Calculated properties

At the HISS level, ZrCu9Zn2 (space group C2/m) shows a density of states within about 0.4 eV of the Fermi level of 0.366 states/eV per atom.
According to PBEsol, Sc8Ag4Zn3Cd (space group Fmm2) has a density of states within about 0.4 eV of the Fermi level of 0.955 states/eV per atom and an energy of mixing from Sc2AgZn and Sc2AgCd in the Pmma structure of 6.136 meV/atom.
According to HSE06, U2Ni12P7 (space group P-6) has a density of states within about 0.4 eV of the Fermi level of 0.397 states/eV per atom, a spin polarisation near the Fermi level of -0.79 % and a largest spin moment on one atom of 2.003 μB.
According to HSE06, a neutral palladium vacancy in SrPd3CuB (space group P6/mmm) (36-atom host supercell) has a density of states within about 0.4 eV of the Fermi level of 0.255 states/eV per atom.
According to HSE06, Te substituting for P in LaPd4P2 (space group P42/mnm) (1 in 8) has a density of states within about 0.4 eV of the Fermi level of 0.426 states/eV per atom.
According to HSE03, WTi3O8 (space group C2) (remark: doubtful: the cells may be in different spin or electronic states, so their differences needn't come from the stated change) has a density of states within about 0.4 eV of the Fermi level of 0.197 states/eV per atom, a spin polarisation near the Fermi level of 77.32 % and a largest spin moment on one atom of 0.515 μB.
According to M06-SX, a neutral platinum antisite on the sulfur site (site 3 of 6) in Nb2Pt3S6Se4 (space group P3m1) (45-atom host supercell) has a density of states within about 0.4 eV of the Fermi level of 0.205 states/eV per atom.
At the r2SCAN+SOC level, a neutral lanthanum vacancy (next to 3 As, 1 Bi and 2 Sb) in La4As2SbBi (space group P2/m) (32-atom host supercell) shows a density of states within about 0.4 eV of the Fermi level of 0.209 states/eV per atom.
According to HSE06, tantalum incorporated on the hafnium sublattice (next to 6 C) in HfZrCN (space group P3m1) (sublattice concentration 1/8) has a density of states within about 0.4 eV of the Fermi level of 0.218 states/eV per atom.
According to HSEsol, Mg4Pd2Sn5 (space group P2/m) has a density of states within about 0.4 eV of the Fermi level of 0.325 states/eV per atom.
At the HSEsol level, PtPbAsO6 (space group P312) shows a density of states within about 0.4 eV of the Fermi level of 0.229 states/eV per atom.
At the LDA level, Cu3AsSe4 (space group I-42m) (remark: doubtful: the average over energy may be far from the value at the Fermi level itself, and can even change the other way) shows a density of states within about 0.4 eV of the Fermi level of 0.393 states/eV per atom.
According to r2SCAN, a neutral gold antisite on the tin site in Sr3Au2Sn2 (space group C2/m) (28-atom host supercell) has a density of states within about 0.4 eV of the Fermi level of 0.455 states/eV per atom.
According to r2SCAN, iridium incorporated on the copper sublattice in Mg2NiCu (space group Fm-3m) (sublattice concentration 1/8) has a density of states within about 0.4 eV of the Fermi level of 0.442 states/eV per atom.
At the LDA level, Ga substituting for Zn (8-fold site) in YNiZn4 (space group P-6m2) (12.5% Ga) shows a density of states within about 0.4 eV of the Fermi level of 0.492 states/eV per atom.
According to mBEEF, AgIn6Au5Sn3 (space group P1) has a density of states within about 0.4 eV of the Fermi level of 0.327 states/eV per atom.
At the r2SCAN level, a neutral niobium antisite on the molybdenum site in Nb2VMo (space group Fm-3m) (32-atom host supercell) shows a density of states within about 0.4 eV of the Fermi level of 1.239 states/eV per atom.
According to HSE06, lithium incorporated on the tantalum sublattice in Ta2AlC MAX phase (sublattice concentration 1/16) has a density of states within about 0.4 eV of the Fermi level of 0.241 states/eV per atom.
According to r2SCAN, a neutral molybdenum vacancy in Ti3WMo2B4 (space group Amm2) (30-atom host supercell) has a density of states within about 0.4 eV of the Fermi level of 0.434 states/eV per atom.
At the r2SCAN level, HfTiMo2N2 (space group Pm) shows a density of states within about 0.4 eV of the Fermi level of 0.430 states/eV per atom.
According to r2SCAN, bismuth incorporated on the manganese sublattice in MnIn2S2Se2 (space group Cm) (sublattice concentration 1/4) has a density of states within about 0.4 eV of the Fermi level of 0.196 states/eV per atom, a spin polarisation near the Fermi level of -5.29 %, a net spin moment of the cell of 4.921 μB and a largest spin moment on one atom of 4.244 μB.
At the PBEsol level, palladium incorporated on the nickel sublattice (site 2 of 2) in Ni2CuAl4 (space group C2/m) (12.5% Pd-doped) shows a density of states within about 0.4 eV of the Fermi level of 0.305 states/eV per atom.
According to r2SCAN, a neutral Y vacancy (site 2 of 2) in Y3RhPd2In2Sn (space group Cm) (27-atom cell) has a density of states within about 0.4 eV of the Fermi level of 0.620 states/eV per atom.
At the r2SCAN level, a neutral tellurium antisite on the selenium site (next to 2 Mo and 1 Nb) in a sheet of NbMo2Se4Te2 (27-atom host supercell) shows a density of states within about 0.4 eV of the Fermi level of 0.482 states/eV per atom.
At the PBEsol level, cobalt incorporated on the palladium sublattice in B19 TiPd (space group Pmma) (12.5% Co-doped) shows a density of states within about 0.4 eV of the Fermi level of 1.138 states/eV per atom.
According to vdW-DF-C09, SrInB2O6 (space group R-3) has a density of states within about 0.4 eV of the Fermi level of 0.469 states/eV per atom.
According to HSE06, Sc3RuAl2 (space group P4/mmm) has a density of states within about 0.4 eV of the Fermi level of 0.278 states/eV per atom.
At the HSE03 level, BaIrGa6 (space group P4/mmm) shows a density of states within about 0.4 eV of the Fermi level of 0.340 states/eV per atom.
According to PBEsol, a neutral palladium antisite on the aluminum site in Pd7Al (space group Fm-3m) (32-atom host supercell) has a density of states within about 0.4 eV of the Fermi level of 1.264 states/eV per atom.
At the PBEsol level, tin incorporated on the silicon sublattice (6-fold site) in ZrNi6Si4 (space group P-6m2) (sublattice concentration 1/12) shows a density of states within about 0.4 eV of the Fermi level of 0.506 states/eV per atom.
According to PBEsol, CrCuAl2 (space group P4/mmm) has a density of states within about 0.4 eV of the Fermi level of 0.543 states/eV per atom, a spin polarisation near the Fermi level of 6.74 % and a largest spin moment on one atom of 1.271 μB.
According to r2SCAN+rVV10, CaRuFeSi2 (space group I-4m2) has a density of states within about 0.4 eV of the Fermi level of 0.681 states/eV per atom.